Simulation summary

Q: What does PBEsol give for HfO8Ti2Zr in P2, #3 (+1.5% [010] uniaxial strain, lateral dimensions fixed)?
A: The theoretical direct band gap is 3.122 eV.

Q: What does HSE06 give for Cd4SSeTe2 in Pm, #6 (at 1.5 gigapascals)?
A: The theoretical direct band gap is 1.028 eV.

Task: estimate the GW (G0W0@PBE) result for antifluorite Br6K2Pt (ε_biax = +3% in the (001) plane).
Answer: theoretical direct band gap 2.553 eV

Task: estimate the HSE06@PBE result for Cl2ILi in R-3m, #166 (at 4.5 gigapascals).
Answer: theoretical direct band gap 2.772 eV